{"compound": "ordered Sn0.125Ge0.75Si0.125", "space_group": "I-4, no. 82", "system": "(001) in-plane biaxial strain of +3%", "method": "HSE06", "average volume per atom [A^3/atom]": 24.7}
{"compound": "Al3SnCu2", "space_group": "Fmm2, no. 42", "method": "r2SCAN", "average volume per atom [A^3/atom]": 15.8}